| compound | system | theory | remark | result |
|---|---|---|---|---|
| P-doped Ru(10-11) (one substitutional P in the topmost layer) | - | BEEF-vdW on rescaled rev-vdW-DF2 geometries | the same calculation in rev-vdW-DF2 missed its lab check on pure metals | reaction energy of P-for-Ru substitution by PH3 gas, with 3/2 H2(g) and solid Ru as by-products -1.90 eV; segregation energy relative to the equivalent site 4.4 Å below the surface (negative if this site is favored) -2.21 eV |
| Sb substituting for one Al atom in the top layer of Al/Ru-terminated RuAl(110) | - | RPBE on rescaled rev-vdW-DF2 geometries | the same calculation in rev-vdW-DF2 missed its lab check on pure metals | reaction energy of Sb-for-Al substitution by SbH3 gas, with 3/2 H2(g) and solid Al as by-products -1.26 eV; segregation energy relative to the equivalent site 4.2 Å below the surface (negative if this site is favored) -1.37 eV |
| Mg_Si defect 0.7 Å beneath the Si/Ti-terminated (210) surface of TiSi | b shortest, a longest axis, Mg relaxes away from the substitutional position | BEEF-vdW on rescaled rev-vdW-DF2 geometries | the same calculation in rev-vdW-DF2 missed its lab check on pure metals | substitution energy of Mg for Si relative to bulk Mg and bulk Si 2.35 eV; segregation energy relative to the equivalent site 5.0 Å below the surface (negative if this site is favored) -0.33 eV |
| one In atom filling a single Ni vacancy 1.4 Å beneath the Al-terminated (100) facet of NiAl | In moves off-site on relaxation | RPBE on rescaled rev-vdW-DF2 geometries | the same calculation in rev-vdW-DF2 missed its lab check on pure metals; the clean slab may be magnetic; metastable, as the impurity lies over 1 eV lower away from the site | ΔE for host + InH3(g) → host with In replacing one Ni + 3/2 H2(g) + Ni(s, ferromagnetic) 0.55 eV |
| substitutional Sc at a top-layer Si site of the Si-terminated NbSi2(10-12) surface | - | r²SCAN+rVV10 on rescaled rev-vdW-DF2 geometries | the same calculation in rev-vdW-DF2 missed its lab check on pure metals | substitution energy of Sc for Si relative to bulk Sc and bulk Si 0.56 eV; segregation energy relative to the equivalent site 4.1 Å below the surface (negative if this site is favored) -0.75 eV |
| Zr-doped Mo(100) (one substitutional Zr in the topmost layer) | - | r²SCAN+rVV10 on rescaled rev-vdW-DF2 geometries | the same calculation in rev-vdW-DF2 missed its lab check on pure metals | substitution energy of Zr for Mo relative to bulk Zr and bulk Mo -1.37 eV; segregation energy relative to the equivalent site 4.6 Å below the surface (negative if this site is favored) -1.62 eV |
| N-terminated ε-TaN(10-11) with one Ta atom 0.9 Å below the surface replaced by Zr | - | rev-vdW-DF2 | this method missed its lab check on pure metals | substitution energy of Zr for Ta relative to bulk Zr and bulk Ta -1.06 eV; segregation energy relative to the equivalent site 3.3 Å below the surface (negative if this site is favored) -0.46 eV |
| Mo in place of one Si atom 4.6 Å below the Si/Ti-terminated C54-TiSi2(131) surface | axes a < b < c | BEEF-vdW on rescaled rev-vdW-DF2 geometries | the same calculation in rev-vdW-DF2 missed its lab check on pure metals | substitution energy of Mo for Si relative to bulk Mo and bulk Si 1.69 eV |
| Cu in place of one Ti atom 4.2 Å below the TiN(100) surface | - | RPBE on rescaled rev-vdW-DF2 geometries | the same calculation in rev-vdW-DF2 missed its lab check on pure metals | substitution energy of Cu for Ti relative to bulk Cu and bulk Ti 4.43 eV |
| H-substituted hexagonal MoSi2(10-11) (one Mo site, 2.4 Å below the Si-terminated surface) | H sitting off-center within the vacancy, E_f of the vacancy included | r²SCAN+rVV10 on rescaled rev-vdW-DF2 geometries | the same calculation in rev-vdW-DF2 missed its lab check on pure metals | E_subst(H_Mo) relative to ½ H2(g) and Mo(s) 3.19 eV; segregation energy relative to the equivalent site 4.6 Å below the surface (negative if this site is favored) -0.53 eV |
| Be on Ta's site in amorphous Ru37Ta37N26 | mean over sites | PBEsol on r²SCAN geometries | not checked against measurements; a learned potential made the glass; only 2 sites gave a value | substitutional formation energy referenced to bulk Be and bulk Ta 1.69 eV |
| substitutional Mg on the W site in amorphous Ta40W35Si25 | averaged over sites | PBEsol on r²SCAN geometries | not checked against measurements; a learned potential made the glass; only 2 sites gave a value | substitutional formation energy referenced to bulk Mg and bulk W 0.86 eV |
| substitutional S at a top-layer Si site of the Si-terminated ZrSi2(021) surface | lattice constants c < a < b | rev-vdW-DF2 | this method missed its lab check on pure metals | ΔE for host + H2S(g) → host with S replacing one Si + H2(g) + Si(s) -1.81 eV; segregation energy relative to the equivalent site 5.6 Å below the surface (negative if this site is favored) -1.75 eV |
| substitutional Be on the Ta site in amorphous Ta4N5 | averaged over sites | PBEsol on r²SCAN geometries | not checked against measurements; a learned potential made the glass | substitutional formation energy referenced to bulk Be and bulk Ta 0.78 eV |
| substitutional Rh at a top-layer Al site of the Al-terminated Al3Ti(110) surface | - | RPBE on rescaled rev-vdW-DF2 geometries | the same calculation in rev-vdW-DF2 missed its lab check on pure metals | substitution energy of Rh for Al relative to bulk Rh and bulk Al -0.30 eV; segregation energy relative to the equivalent site 5.4 Å below the surface (negative if this site is favored) 0.03 eV |
| Si-terminated TaSi2(10-12) slab with Pd substituted at one Si site 1.9 Å below the surface | - | rev-vdW-DF2 | this method missed its lab check on pure metals | substitution energy of Pd for Si relative to bulk Pd and bulk Si 1.03 eV; segregation energy relative to the equivalent site 4.2 Å below the surface (negative if this site is favored) -0.16 eV |
| Mg substituting for one Si atom in the top layer of Si/Ti-terminated Ti5Si3(0001) | Mg moves off-site on relaxation | rev-vdW-DF2 | this method missed its lab check on pure metals; not fully relaxed | substitution energy of Mg for Si relative to bulk Mg and bulk Si 1.73 eV |
| substitutional B on the W site in amorphous W50Si20N30 | averaged over sites | PBEsol on r²SCAN geometries | not checked against measurements; a learned potential made the glass; the glass settled further at some sites | substitutional formation energy referenced to bulk B and bulk W 0.66 eV |
| substitutional B on the Ta site in amorphous Ru37Ta37N26 | averaged over sites | PBEsol on r²SCAN geometries | not checked against measurements; a learned potential made the glass; only 2 sites gave a value | substitutional formation energy referenced to bulk B and bulk Ta 2.19 eV |
| single Nb dopant replacing a host atom 2.2 Å under the Ta(110) surface | - | rev-vdW-DF2 | this method missed its lab check on pure metals | substitution energy of Nb for Ta relative to bulk Nb and bulk Ta 0.00 eV; segregation energy relative to the equivalent site 4.6 Å below the surface (negative if this site is favored) 0.02 eV |
| Zr-doped Cu(110) (one substitutional Zr in the topmost layer) | - | RPBE on rescaled rev-vdW-DF2 geometries | the same calculation in rev-vdW-DF2 missed its lab check on pure metals | substitution energy of Zr for Cu relative to bulk Zr and bulk Cu 0.52 eV; segregation energy relative to the equivalent site 3.7 Å below the surface (negative if this site is favored) 0.09 eV |
| indium replacing one silicon atom in the topmost atomic plane of the cobalt/silicon-terminated (110) surface of CoSi2 | - | BEEF-vdW on rescaled rev-vdW-DF2 geometries | the same calculation in rev-vdW-DF2 missed its lab check on pure metals | reaction energy of In-for-Si substitution by InH3 gas, with 3/2 H2(g) and solid Si as by-products -1.80 eV; segregation energy relative to the equivalent site 3.8 Å below the surface (negative if this site is favored) -1.78 eV |
| Sc-terminated ScSi(010) slab with Ni substituted at one Sc site 2.6 Å below the surface | unit-cell axes c < a < b, Ni not retained on the lattice site | BEEF-vdW on rescaled rev-vdW-DF2 geometries | the same calculation in rev-vdW-DF2 missed its lab check on pure metals | formation energy of substitutional Ni with respect to elemental solid Sc and ferromagnetic bulk Ni 2.16 eV; segregation energy relative to the equivalent site 4.8 Å below the surface (negative if this site is favored) -0.02 eV |
| Sb on Ta's site in amorphous Ir45Ta55 | mean over sites | RPBE on r²SCAN geometries | not checked against measurements; a learned potential made the glass; only 2 sites gave a value | substitutional formation energy referenced to bulk Sb and bulk Ta 1.13 eV |
| one Zn solute atom at a substitutional site 5.2 Å under the FM Ni(100) surface | - | BEEF-vdW on rescaled rev-vdW-DF2 geometries | the same calculation in rev-vdW-DF2 missed its lab check on pure metals | substitution energy of Zn for Ni relative to solid Zn and ferromagnetic bulk Ni -0.44 eV |
| Zr in place of one Co atom 3.0 Å below the Co/Si-terminated CoSi(100) surface | - | rev-vdW-DF2 | this method missed its lab check on pure metals; the clean slab may be magnetic | substitution energy of Zr for Co relative to solid Zr and ferromagnetic bulk Co 1.65 eV |
| one Zr-for-Si substitution 2.5 Å deep in tetragonal WSi2(112) with Si termination | - | rev-vdW-DF2 | this method missed its lab check on pure metals; metastable, as a structure with a displaced host atom lies lower | substitution energy of Zr for Si relative to bulk Zr and bulk Si 1.13 eV; segregation energy relative to the equivalent site 4.4 Å below the surface (negative if this site is favored) -0.18 eV |
| Pd-doped W(110) (one substitutional Pd in the topmost layer) | - | RPBE on rescaled rev-vdW-DF2 geometries | the same calculation in rev-vdW-DF2 missed its lab check on pure metals | substitution energy of Pd for W relative to bulk Pd and bulk W -0.31 eV; segregation energy relative to the equivalent site 4.4 Å below the surface (negative if this site is favored) -1.56 eV |
| zirconium replacing one silicon atom in the topmost atomic plane of the nickel/silicon-terminated (111) surface of NiSi | axes chosen so that b < a < c | rev-vdW-DF2 | this method missed its lab check on pure metals | substitution energy of Zr for Si relative to bulk Zr and bulk Si -0.17 eV; segregation energy relative to the equivalent site 4.9 Å below the surface (negative if this site is favored) -0.80 eV |
| substitutional Bi on the Ti site in amorphous TiN | averaged over sites | PBEsol on r²SCAN geometries | not checked against measurements; a learned potential made the glass | substitutional formation energy referenced to bulk Bi and bulk Ti 5.76 eV |
| substitutional Si on the W site in amorphous W50Si20N30 | averaged over sites | r²SCAN | not checked against measurements; a learned potential made the glass | substitutional formation energy referenced to bulk Si and bulk W 0.37 eV |